DFT results

- C2H7N3S2 (P-1), at p = 3 GPa: rVV10 (remark: doubtful: the cell may not be fully relaxed) mh* (harmonic average over directions) 3.114 m_0
- full-Heusler MnCo2Si, biaxially strained by +2% in the (111) plane: PET-OMat-S (machine-learned potential) total energy per atom referenced to zero strain 11.67 meV atom⁻¹, avg. in-plane stress (+ = tension) 8.169 GPa
- Pd4 V5 W3 (I4mm), ordered, space group I4mm, 67% unlike pairs: HSE06 theoretical band gap 0.0 eV
- Ta2MoO8 (Cmm2), at 10 GPa: optB88-vdW atomic volume 13 Å3/atom
- Ge1 La1 Mn2 Si1 (I4mm): WC magnetic moment per atom 0.7 Bohr magnetons per atom
- Bi1 Pb1 Pd6 (P4/mmm): HSE06 (remark: doubtful: the k-mesh, or the interpolation on it, may be too coarse) near-Fermi-level density of states (DOS, window half-width ≈ 0.2 eV) 0.253 states/eV per atom
- Ba1 Fe1 O6 Rh1 (P312), at p = 1.5 GPa: r2SCAN-L (remark: doubtful) magnetic moment per atom 0.1 Bohr magnetons per atom
- Ba1 Pb2 Te3 (P-3m1), biaxially strained by -0.5% in the (0001) plane: AM05 theoretical band gap 1.3 eV
- Ir1 Nb2 O8 Ru1 (Imm2), biaxially strained by +0.5% in the (001) plane: MACE-MPA-0 (machine-learned potential) atomic volume 12 Å3/atom
- Al6 Co1 Cr4 Fe1 (Amm2), at the lattice parameters of FeRu4CoAl6: PBEsol+DMFT largest local d moment surviving at long times in the paramagnet 2.775 Bohr magnetons, maximum short-time (τ = 0) d-shell moment 3.149 Bohr magnetons
- Cu1 Ir2 Ti3 (P-3m1): RPA@r2SCAN E_form -0.7 eV atom⁻¹
- Ga1 S2 Sc4 Se1 (P2/m): SevenNet-l3i5 (machine-learned potential) lowest optical-branch frequency at the BZ center (negative for an imaginary mode) 85.32 1/cm